Computed values

PbSiS4 in I-4 was studied in DFT-PBEsol (remark: doubtful), where its static dielectric constant equals 13.6.